Calculated properties

At the r2SCAN+rVV10 level, the calcium thallium indium bromide CaTlInBr4 [Cm, no. 8] shows a formation energy of -1.63 eV/atom.
According to WC, the Sr-Sc-Ag compound Sr2ScAg3 [P4/mmm, no. 123] has a formation energy of -0.23 eV/atom.
At the r²SCAN level, HfNbPd4 [Pmmm] shows a formation energy of -0.62 eV/atom.
According to r2SCAN+D3(BJ), ordered TiS0.5Se0.5Te [Pm, no. 6] has a formation energy of -1.15 eV/atom.
According to HSE06, the titanium vanadium palladium germanide Ti2VPd3Ge3 [Amm2, no. 38] (remark: not the ground state; doubtful) has a formation energy of -0.64 eV/atom.
At the PET-OMAD-S (machine-learned potential) level, the Hf-Ag compound Hf2Ag [I4/mmm, no. 139] shows a formation energy of -0.13 eV/atom.
At the WC level, Pb2Zn3S2Se3 [R3m] shows a formation energy of -0.50 eV/atom.
According to r2SCAN+SOC, MgPbF6 [R-3] has a formation energy of -2.72 eV/atom.
According to r²SCAN, Rb2SrSnPbSe4 [Cm] has a formation energy of -1.25 eV/atom.
At the HSE06 level, the Hf-Nb-Bi compound Hf2NbBi [P4/mmm, no. 123] shows a formation energy of -0.20 eV/atom.
At the PBEsol level, AgAlGeSe2S2 [C2, no. 5] shows a formation energy of -0.51 eV/atom.
According to vdW-DF3-opt1, Ba2MgInAu4Zn4 [C2/m, no. 12] (remark: doubtful: it includes the strain energy of another functional's geometry) has a formation energy of -0.47 eV/atom.
According to HSE06, the titanium molybdenum germanide Ti3MoGe2 [P4/mmm, no. 123] (remark: doubtful: it includes the strain energy of another functional's geometry) has a formation energy of -0.45 eV/atom.
At the PBEsol level, Na2CoSnO4 [P2/m] shows a formation energy of -1.46 eV/atom.
At the rev-vdW-DF2 level, the Zr-Ru compound Zr2Ru [P-3m1, no. 164] (remark: doubtful: it includes the strain energy of another functional's geometry) shows a formation energy of -0.32 eV/atom.
According to r²SCAN, Hf3VCN3 [Pmmm] (remark: doubtful) has a formation energy of -1.66 eV/atom.